Calculated properties

Within GGA-PBEsol, TaAs (tantalum arsenide) (space group Cmcm) is found to have a formation energy per atom of -0.5 eV/atom.

Within r²SCAN, Ni7Ge (nickel germanide) (space group P-6m2) (remark: doubtful) is found to have a formation energy per atom of -0.1 eV/atom.

MnFe2PtNi2 intermetallic (space group P4mm) was studied in GGA-PBEsol (remark: doubtful), where its unit-cell edge length a equals 2.617 Å, its unit-cell edge length c equals 10.46 Å, its crystal density equals 11.11 g/cc and its average nearest-neighbor distance ⟨d_NN⟩ equals 2.504 Å.

Within GGA-PBEsol, CoAg intermetallic (space group R-3m) (ferromagnetic (10-11) planes stacked antiferromagnetically) is found to have a net magnetic moment μ of 0.0 μB per atom.

Within MACE-MPA-0 (machine-learned potential), HfTa4Mo (space group Amm2) is found to have a lowest zone-center optical phonon frequency (negative if imaginary) of 61.22 cm^-1.

Within GGA-PBEsol, YAgSSe (space group P21) (at a pressure of 8 GPa) is found to have an average electron effective mass of 0.53 mₑ.

C12H30I4N2 (space group C2/m) (at a pressure of 1.5 GPa) was studied in HISS+SOC, where its average electron effective mass equals 2.17 mₑ.

Within rev-vdW-DF2, Te2O2SeS (space group Pm) (biaxial ε_∥ = +1%, (001) plane) (remark: doubtful: it relaxed to a cell whose proportions differ from the given one's by over 8%) is found to have a strong-absorption onset (α = 10 μm⁻¹) of 1.792 eV, a spectral reflectance at 589 nm of 46.53 %, a 589 nm refractive index of 4.913, a k (589 nm) of 1.337, a 193 nm refractive index of 1.027 and a k (193 nm) of 1.427.

RhGa2 (space group Fm-3m) was studied in RPA@r²SCAN, where its formation energy per atom equals -0.4 eV/atom.

Within GGA-PBEsol, Li2BaCrO4 (lithium barium chromium oxide) (space group I-42m) is found to have a net magnetic moment μ of 0.2 μB per atom.

Within HSE06+D3(BJ), C18H10Se2 (space group P21/c) (remark: doubtful) is found to have an average electron effective mass of 3.51 mₑ.

Ti2NiSi2 (titanium nickel silicide) (space group P4/mbm) was studied in optB88-vdW, where its formation energy per atom equals -0.7 eV/atom.

C2H6Cd (space group P21/c) (at a pressure of 6 GPa) was studied in rVV10, where its lowest zone-center optical phonon frequency (negative if imaginary) equals 38.96 cm^-1.

Within GGA-PBEsol, Mo4MnGaSe8 (space group F-43m) (-1% biaxial strain in the (111) plane) is found to have a mean density of states in a window of roughly ±0.4 eV centred on E_F of 0.453 states/eV per atom, a spin polarization near E_F of -73.61 %, a largest single-site spin moment (m_max) of 2.685 μB, a strain-induced change in total energy of 1.671 meV/atom and a ⟨σ_∥⟩ (tension positive) of -1.347 GPa.

Pt2AgCu2 intermetallic (space group I4mm) was studied in PET-OMat-S (machine-learned potential) (remark: without LO-TO splitting), where its highest Γ-point phonon frequency equals 224 cm^-1.

BaAg2SnSe2Te2 (space group Fmm2) was studied in LDA, where its mean density of states in a window of roughly ±0.2 eV centred on E_F equals 0.026 states/eV per atom.